{"compound": "dissociation of adsorbed HCl into adsorbed Cl and H on Si-terminated Mo3Si(110) precovered with 8.9 Cl per nm²", "system": "A = 1.35 nm²", "method": "rev-vdW-DF2", "remark": "the layer rearranges into a higher form than its reference, and a lower one may exist", "Cl-H bond length in the transition state (breaking bond) [Å]": 1.50, "absolute value of the transition-state imaginary frequency, frozen slab [cm^-1]": 584, "net Bader charge of the adsorbate at the transition state [e]": -0.26, "ZPVE correction to the forward barrier height [eV]": -0.08}